Calculated properties

compound & case & method & remark & thermochemical threshold at 0 K [eV] \\
\hline
gas-phase dissociative ionization e⁻ + InMe(AsH3) → In(AsH3) + CH3⁺ + 2 e⁻ & - & CCSD(T)//ωB97X-D3(BJ) & not checked against measurements & 12.13 \\
gas-phase ion-pair formation e⁻ + Si(vinyl)Cl2 → SiCl2⁻ + C2H3⁺ + e⁻ & - & ωB97M-V//ωB97X-D3(BJ) & not checked against measurements & 9.61 \\
the gas-phase ion-pair formation e⁻ + NiCl2(SMe2) → NiCl2⁻ + Me2S⁺ + e⁻ & - & PBE0-D3(BJ)//ωB97X-D3(BJ) & not checked against measurements & 6.77 \\
gas-phase dissociative ionization e⁻ + SnCl3(StBu) → SnCl2(StBu) + Cl⁺ + 2 e⁻ & - & B2GP-PLYP-D3(BJ)//ωB97X-D3(BJ) & not checked against measurements & 16.43 \\
gas-phase dissociative ionization e⁻ + FeCp(SiH3)(CO)2 → Fe(SiH3)(CO)2 + Cp⁺ + 2 e⁻ & - & PBE0-D3(BJ)//ωB97X-D3(BJ) & not checked against measurements; the double hybrid and the other functionals disagree; a ground state's spin is unsure & 12.35 \\
gas-phase dissociative electron attachment e⁻ + SnMe3(OSiH3) → SnMe2(OSiH3)⁻ + CH3 & - & ωB97M-V//ωB97X-D3(BJ) & not checked against measurements & 0.75 \\
electron-induced heterolytic cleavage ZrI$_3$ → ZrI$_2$⁺ + I⁻ in the gas phase & - & B2GP-PLYP-D3(BJ)//ωB97X-D3(BJ) & not checked against measurements & 7.88 \\
gas-phase dissociative ionization e⁻ + Ir(C5Me5)(CO) → Ir(CO) + C5Me5⁺ + 2 e⁻ & - & r²SCAN-D4//ωB97X-D3(BJ) & not checked against measurements; a ground state's spin is unsure & 9.93 \\
gas-phase dissociative ionization e⁻ + MoCp(CO)2(NO) → MoCp(CO)2⁺ + NO + 2 e⁻ & - & r²SCAN-D4//ωB97X-D3(BJ) & not checked against measurements; a ground state's spin is unsure & 10.80 \\
the gas-phase dissociative ionization e⁻ + YCl2(OEt) → YCl(OEt)⁺ + Cl + 2 e⁻ & - & r²SCAN-D4//ωB97X-D3(BJ) & not checked against measurements & 11.15 \\
gas-phase DI channel e⁻ + HfHCl$_3$ → 2e⁻ + HfCl$_3$⁺ + H & - & PBE0-D3(BJ)//ωB97X-D3(BJ) & not checked against measurements & 10.88 \\
F⁻ production by DEA to gas-phase BF(OH$_2$) with B(OH$_2$) as the neutral fragment & - & CCSD(T)//ωB97X-D3(BJ) & not checked against measurements; the neutral has a lower form & 4.31 \\
gas-phase dissociative ionization e⁻ + PMe2(NHtBu) → PMe2⁺ + NHtBu + 2 e⁻ & - & r²SCAN-D4//ωB97X-D3(BJ) & not checked against measurements & 10.96 \\
gas-phase dissociative ionization e⁻ + InMe(iPr) → InMe + iPr⁺ + 2 e⁻ & - & r²SCAN-D4//ωB97X-D3(BJ) & not checked against measurements & 8.09 \\
the gas-phase dissociative ionization e⁻ + SiH3(SiMe3) → SiH2(SiMe3)⁺ + H + 2 e⁻ & - & PBE0-D3(BJ)//ωB97X-D3(BJ) & not checked against measurements & 10.69 \\
gas-phase ion-pair formation e⁻ + SiPhF2 → SiF2⁻ + Ph⁺ + e⁻ & - & r²SCAN-D4//ωB97X-D3(BJ) & not checked against measurements & 10.06 \\
dissociative electron ionisation of isolated Ru(C$_4$H$_6$)(CO)$_2$ (products: Ru(C$_4$H$_6$)(CO), CO⁺, 2 e⁻) & ligand: butadiene & ωB97M-V//ωB97X-D3(BJ) & not checked against measurements & 15.96 \\
dissociative electron ionisation of isolated P(CF$_3$)$_3$ (products: P(CF$_3$)$_2$, CF$_3$⁺, 2 e⁻) & - & B2GP-PLYP-D3(BJ)//ωB97X-D3(BJ) & not checked against measurements & 11.90 \\
gas-phase ion-pair formation e⁻ + Rh(dmae) → Rh⁻ + dmae⁺ (rearranged) + e⁻ & dmae: 2-dimethylaminoethoxo & r²SCAN-D4//ωB97X-D3(BJ) & not checked against measurements; a ground state's spin is unsure; an atom's spin-orbit lowering may be too small & 7.29 \\
gas-phase dissociative ionization e⁻ + SiF4(PMe3) → SiF4⁺ + PMe3 + 2 e⁻ & - & B2GP-PLYP-D3(BJ)//ωB97X-D3(BJ) & not checked against measurements & 15.55 \\
gas-phase dissociative ionization e⁻ + (CH2SiH2)3 → C3H11Si3⁺ (SMILES [CH]1[SiH2]C[SiH2]C[SiH2]1) (rearranged) + H + 2 e⁻ & parent molecule: 1,3,5-trisilacyclohexane & ωB97M-V//ωB97X-D3(BJ) & not checked against measurements & 9.98 \\
gas-phase DI channel e⁻ + TiClBr$_3$ → 2e⁻ + TiBr$_3$⁺ + Cl & - & CCSD(T)//ωB97X-D3(BJ) & not checked against measurements; some of this molecule's thresholds have a large triples correction & 12.51 \\
gas-phase dissociative electron attachment e⁻ + InMe2(SiMe3) → InMe(SiMe3) + CH3⁻ & - & ωB97M-V//ωB97X-D3(BJ) & not checked against measurements & 2.64 \\
gas-phase ion-pair formation e⁻ + GaH3(NMe3) → GaH2(NMe3)⁺ + H⁻ + e⁻ & - & B2GP-PLYP-D3(BJ)//ωB97X-D3(BJ) & not checked against measurements & 8.23 \\
the gas-phase dissociative ionization e⁻ + VO2Br → VOBr + O⁺ + 2 e⁻ & - & r²SCAN-D4//ωB97X-D3(BJ) & not checked against measurements & 19.68 \\
the gas-phase ion-pair formation e⁻ + AlH2Et → AlH2⁻ + C2H5⁺ + e⁻ & - & PBE0-D3(BJ)//ωB97X-D3(BJ) & not checked against measurements & 10.24 \\
gas-phase dissociative electron attachment e⁻ + SiCl3(OSiMe3) → SiCl3⁻ + OSiMe3 & - & r²SCAN-D4//ωB97X-D3(BJ) & not checked against measurements & 2.85 \\
electron-attachment-induced NiPr$_2$ loss from gas-phase GaH$_2$(NiPr$_2$) giving GaH$_2$⁻ & - & ωB97M-V//ωB97X-D3(BJ) & not checked against measurements & 2.18 \\
the gas-phase dissociative ionization e⁻ + HfCl3(OEt) → HfCl3⁺ + OEt + 2 e⁻ & - & ωB97M-V//ωB97X-D3(BJ) & not checked against measurements; a structure keeps a stray imaginary mode & 13.12 \\
the gas-phase dissociative electron attachment e⁻ + ReF5 → ReF4⁻ + F & - & PBE0-D3(BJ)//ωB97X-D3(BJ) & not checked against measurements; a ground state's spin is unsure & 1.09 \\
gas-phase dissociative electron attachment e⁻ + tBuCl → tBu + Cl⁻ & parent molecule: tert-butyl chloride & CCSD(T)//ωB97X-D3(BJ) & not checked against measurements & 0.09 \\
gas-phase dissociative ionization e⁻ + WF6(NMe3) → WF5(NMe3) + F⁺ + 2 e⁻ & - & ωB97M-V//ωB97X-D3(BJ) & not checked against measurements & 21.09 \\